Calculated properties

amorphous In-Ga-Zn oxide (In:Ga:Zn = 1:1:4), O atom (bonded to 1 Ga and 3 Zn; 2.97 Å from the defect) at an O vacancy holding one H (charge -1; as H on metal; the missing O was bonded to 2 Ga and 1 Zn; nearest metals Ga at 1.8 Å, Zn at 1.9 Å, Ga at 2.7 Å, Ga at 3.1 Å and Ga at 3.4 Å) by HSE06 on r²SCAN geometries (remark: such values missed their lab check; a learned potential made the glass; it may ionize in a larger cell; metals trap two of the electrons, and in HSE06 such forms are almost never as stable as charge +1) -> ¹⁷O quadrupolar coupling constant C_Q -2.76 MHz
H interstitial in amorphous In-Ga-O (In:Ga = 1:1), average over sites, Fermi energy at the conduction band bottom, with respect to ½H2 by HSE06 (relaxed in HSE06) (remark: a learned potential made the glass; not checked against measurements) -> defect formation energy, q = +1 -0.70 eV, ΔEf for q = -1, considering only hydridic H for q = -1 1.14 eV
gas-phase dissociative ionization e⁻ + Ti(SiMe3)Cl3 → TiCl3 + SiMe3⁺ + 2 e⁻ by PBE0-D3(BJ)//ωB97X-D3(BJ) (remark: not checked against measurements) -> thermochemical threshold at 0 K 8.07 eV
pair of neutral F and Ba atoms in vacuum, lowest-energy electronic solution found by scalar-relativistic r²SCAN -> E(next) − E(lowest) for the electron configurations found at R = 0.35 Å 0.05 eV, E(next) − E(lowest) for the electron configurations found at R = 0.4 Å 0.08 eV, E(next) − E(lowest) for the electron configurations found at R = 0.45 Å 0.77 eV, E(next) − E(lowest) for the electron configurations found at R = 0.5 Å 0.03 eV, E(next) − E(lowest) for the electron configurations found at R = 0.6 Å 0.18 eV, E(next) − E(lowest) for the electron configurations found at R = 0.7 Å 0.62 eV
gas-phase dissociative ionization e⁻ + CNMe → CN⁺ + CH3 + 2 e⁻, parent molecule: methyl isocyanide by PBE0-D3(BJ)//ωB97X-D3(BJ) -> thermochemical threshold at 0 K 18.27 eV
H interstitial (H_i) near the interface, m-HfO2(001) on a-SiO2, z = 1.6 Å into a-SiO2 (z = 0 at interface 1), nearest bonded atoms 1 O at q = +1 and 1 Si at q = -1 by HISS (remark: one site in one model; shallow levels aren't counted; includes a wider rearrangement of the stack) -> stable charge state (EF at VBM of monoclinic HfO2) 1 e, stable charge state at EF = E_CBM of monoclinic HfO2 -1 e
gas-phase dissociation MoO(acac) → Mo(acac) + O, acac: acetylacetonato by B2GP-PLYP-D3(BJ)//ωB97X-D3(BJ) (remark: not checked against measurements; a ground state's spin is unsure) -> energy required to break the bond at T = 0 K 7.50 eV
AlN(10-10), with one F on each top Al and one H on each top N, etch step *AlF + *NH + HCl(g) → *AlF-Cl + *NH-H (HCl splitting its H-Cl bond over AlF and NH), 0.93 nm² cell by HSE06-D3(BJ)//r²SCAN+rVV10 (remark: not checked against measurements) -> reactant adsorption energy (negative if bound) -0.42 eV, E(product) − E(separated reactants) 1.57 eV
interstitial O in amorphous In-Zn oxide (In:Zn = 1:1), at a site where it rests at charge 0 as a peroxide ion, with O bonded to Zn at 1.98 Å, Zn at 2.10 Å, In at 2.62 Å, and O bonded to Zn at 2.03 Å, In at 2.11 Å, Fermi level at the conduction band minimum, against ½O2 by DD-PBE0 (remark: a learned potential made the glass; not checked against measurements, and a related check on crystals missed; one site in one model) -> defect formation energy, q = 0 0.92 eV, defect formation energy, q = -2 -0.64 eV
a-InGaZnO4 cooled at a rate of 270 × 10¹² K/s, Ga atom (bonded to 5 O; to 4 O without the defect; 3.52 Å from the defect) at an O vacancy holding two H (charge 0; as two H on metals; the missing O was bonded to 2 In and 2 Zn; nearest metals Zn at 1.8 Å, Zn at 2.0 Å, In at 2.2 Å, Ga at 3.4 Å and Ga at 3.5 Å) by r²SCAN (remark: not checked against measurements; a learned potential made the glass; includes a lasting rearrangement of the glass; with the core hole its sign may differ) -> initial-state Ga 1s core-level shift (CLS) from the mean Ga binding energy in the defect-free film -0.52 eV, initial-state Ga 1s core-level binding energy shift relative to the same atom in the defect-free structure -0.38 eV
Ru(0001) surface with a (2×2) quarter-monolayer oxygen overlayer at hcp sites and 23.8 subsequently adsorbed fluorine atoms per nm², 1.01 nm^2 surface supercell by rev-vdW-DF2//r²SCAN+rVV10 (remark: a rebuilt layer, which a real surface needn't reach; r2SCAN+rVV10 missed its lab check on level shifts) -> surface work function 7.62 eV, modification-induced work function change, ΔΦ 2.17 eV
H-transfer step from adsorbed CH3C(CH3)OH to the Cu(111) surface, CH3C(CH3)OH* → CH3C(CH3)O* + H* by optB88-vdW//rev-vdW-DF2 (remark: not checked against measurements) -> ΔEr (each adsorbed species calculated separately) -0.54 eV
methylated amorphous SiO2 (a model of SiOCH), with 2.8 Si-CH3 and 1.4 OH per nm², reaction O-H* + TaCl5 → O-TaCl4* + HCl, 1.45 nm² cell, gas at 10 Pa by transition-state theory on optB88-vdW//r²SCAN+rVV10 (remark: r2SCAN+rVV10 missed its lab check on sticking probabilities; one patch of a glass that a learned potential made; the slab may have a lower form) -> log₁₀ of the net reaction rate per surface site (s⁻¹) at 150 °C, side reactions ignored 4.0, log₁₀ of the net reaction rate per surface site (s⁻¹) at 250 °C, side reactions ignored 3.5, log₁₀ of the net reaction rate per surface site (s⁻¹) at 350 °C, side reactions ignored 2.9, log₁₀ of the net reaction rate per surface site (s⁻¹) at 450 °C, side reactions ignored 2.4
B4 V3 (Immm, #71) by r²SCAN (remark: not checked against measurements) -> open-sheet share of the Fermi surface area 80 %, contribution of closed electron sheets to the total Fermi surface area 20 %
amorphous In-Ga-Zn oxide (In:Ga:Zn = 3:1:1), O atom (bonded to 2 In and 1 Ga; 2.91 Å from the defect) at an O vacancy holding two H (charge 0; as two H on metals; the missing O was bonded to 2 In and 2 Zn; nearest metals Zn at 1.9 Å, In at 2.2 Å, Zn at 2.5 Å, In at 2.5 Å and Zn at 3.0 Å) by r²SCAN (remark: such values missed their lab check; a learned potential made the glass) -> ¹⁷O quadrupolar coupling constant C_Q 2.55 MHz, quadrupolar asymmetry 0.43
Al1 N1 Ti2 (P6_3/mmc, #194), interstitial Si atom (Si_i) by r²SCAN (remark: not checked against measurements) -> heat of solution of Si from bulk silicon 1.39 eV
N1 Ta1 (Fm-3m, #225), random distribution of H on the N sublattice, 5.8 defects per 100 lattice sites, i.e. 12% of the N sublattice, static lattice, directionally averaged by r²SCAN + Kubo-Greenwood on PBEsol geometries (remark: not checked against measurements; may be somewhat high, as the method gives the perfect crystal a resistivity too; the perfect host distorts too; part may come from the host's own distortion) -> ρ_res 92.7 uOhm cm, specific residual resistivity of the defects ρ0/c 16 μΩ cm per % of sites
unsupported 8-cation-layer HfO2 (112) slab cleaved from the tetragonal P42/nmc phase, HF adsorbed on both surfaces at 1 per 36 Å² each, indexed to lattice parameters 3.6, 3.6 and 5.2 Å by one-shot HSE06 on r²SCAN+rVV10 orbitals and geometries (remark: not checked against measurements; it may have no barrier to the lower form; sensitive to the arrangement of H; only metastable; the k-mesh can miss a band edge) -> ionization energy averaged over both surfaces 9.11 eV, average electron affinity (EA) of the top and bottom surfaces 2.98 eV, calculated energy gap (counting any surface states) 6.13 eV
Rh(CH2CHCCH2)(a) → Rh(a) + CH2CHCCH2(a) on the (211) face of rhodium by RPBE//rev-vdW-DF2 (remark: this method puts whole depositions too far uphill) -> ΔEr (each adsorbed species calculated separately) 0.60 eV
polar orthorhombic (Pca21) ZrO2, film orientation (101), biaxial strain +1%, domain state: single, tensor axes: 1 = long axis, 3 = P direction from the fluorite reference by r²SCAN+rVV10 (remark: not checked against measurements) -> stiffness tensor element c11 351 GPa, stiffness tensor element c22 390 GPa, stiffness tensor element c33 374 GPa, stiffness tensor element c23 123 GPa, stiffness tensor element c13 101 GPa, stiffness tensor element c12 129 GPa
Mo(acac)2* + H* → Mo(acac)* + Hacac* on Mo(110), Hacac: acetylacetone (enol), acac: acetylacetonate by r²SCAN+rVV10//rev-vdW-DF2 (remark: this method puts whole depositions too far uphill) -> ΔEr (each adsorbed species calculated separately) 1.68 eV
calcium and titanium co-doped GaN, hexagonal BN-like polymorph with planarity enforced, 8.33% and 8.33% of cation sites respectively, no applied stress, one SQS realization with cell contents Ga40Ca4Ti4N48 by HSE06 on r²SCAN+rVV10 geometries (remark: not checked against measurements) -> energy above the wurtzite phase 359.2 meV per formula unit
H adsorbed on clean NiAl(110), coverage 13.0 nm⁻², removal of one surface atom as AlH3(g), 0.92 nm^2 surface supercell by rev-vdW-DF2//r²SCAN+rVV10 (remark: not checked against measurements; an upper bound) -> ΔE_rem (minimum over sites found, any ligands supplied by the surface) 2.98 eV
YZn3 (Pnma), r2SCAN structure, axes b < a < c by r²SCAN + SOC -> resistivity–mean free path product for transport along a, constant-λ approximation 16.6 ×10⁻¹⁶ Ω m², ρ₀λ product along b (constant mean free path approximation) 14.1 ×10⁻¹⁶ Ω m², ρλ along the c axis at constant λ 24.7 ×10⁻¹⁶ Ω m², ρ·λ (constant-MFP model, with ρ taken as 3/Tr σ) 17.5 ×10⁻¹⁶ Ω m²